Simulation summary

Formula  Symmetry  Case  Theory  Result
tetragonal RhMo2Ta3  P4/mmm, No. 123  -  hybrid DFT (HSE06)  density of states within about 0.2 eV of the Fermi level 0.445 states/eV per atom
orthorhombic Mg2Ge3  Pnnm, No. 58  -  optB88-vdW  density of states within about 0.2 eV of the Fermi level 0.337 states/eV per atom
orthorhombic Ag3W  Pmmm, No. 47  -  SCAN  density of states within about 0.2 eV of the Fermi level 0.450 states/eV per atom; mean Fermi velocity 4.911 10⁵ m/s
hexagonal W4SiC2P  P-6m2, No. 187  -  HISS+SOC  density of states within about 0.2 eV of the Fermi level 0.420 states/eV per atom
trigonal ZnCoBa2O2Se2  P3m1, No. 156  cell parameters taken from Sr2CoZnO2Se2  DFT (PBEsol)  density of states within about 0.2 eV of the Fermi level 0.279 states/eV per atom; spin polarisation near the Fermi level -71.01 %; largest spin moment on one atom 2.032 μB
hexagonal In3Ru2Ta3  P-62m, No. 189  -  WC  density of states within about 0.2 eV of the Fermi level 0.442 states/eV per atom
tetragonal Bi2Ru2ZrHf  P-4m2, No. 115  cell parameters taken from HfZrRu2Sb2  DFT (LDA)  density of states within about 0.2 eV of the Fermi level 1.264 states/eV per atom
monoclinic Ti2MoHfSi4  Pm, No. 6  -  AM05  density of states within about 0.2 eV of the Fermi level 0.546 states/eV per atom
NiAs-type scandium monotelluride  -  uniaxial [1-100] strain of +2%  AM05  density of states within about 0.2 eV of the Fermi level 0.864 states/eV per atom
BaZn  Pm-3m  -  HISS  density of states within about 0.2 eV of the Fermi level 0.698 states/eV per atom; mean Fermi velocity 6.410 10⁵ m/s
TaSe2  R-3m  +3.38% shear strain between [1-100] and [11-20]  r2SCAN+rVV10  density of states within about 0.2 eV of the Fermi level 0.534 states/eV per atom; mean Fermi velocity 5.090 10⁵ m/s
BaCrF6  R-3m  +1% biaxial strain in the (0001) plane, other dimensions held  DFT (LDA)  density of states within about 0.2 eV of the Fermi level 0.930 states/eV per atom; spin polarisation near the Fermi level 100 %; largest spin moment on one atom 1.858 μB
hexagonal Ti4C2SbP  P-6m2, No. 187  -  optB88-vdW  density of states within about 0.2 eV of the Fermi level 0.513 states/eV per atom
tetragonal NiPtIr2  I-4m2, No. 119  -  DFT (LDA)  density of states within about 0.2 eV of the Fermi level 1.130 states/eV per atom; mean Fermi velocity 3.505 10⁵ m/s
cubic Rh3V  Pm-3m, No. 221  uniaxial [111] strain of -0.75%  DFT (PBEsol)  density of states within about 0.2 eV of the Fermi level 0.581 states/eV per atom; mean Fermi velocity 4.933 10⁵ m/s; energy relative to the unstrained cell 1.235 meV/atom; uniaxial stress, positive in tension -4.021 GPa
cubic AlIrNb6  Pm-3, No. 200  -  DFT (LDA)  density of states within about 0.2 eV of the Fermi level 0.905 states/eV per atom